wurtzite cadmium selenide (space group P63mc), substitutional Te impurity at the Cd site (Te(Cd)), 1 in 18 by hybrid DFT (HSE06) => computed largest eigenvalue gap in the neighborhood of the Fermi level 1.028 eV, computed HOMO-LUMO gap 1.028 eV [lab value: undoped CdSe (P63mc): band gap 1.74 eV (300 K)]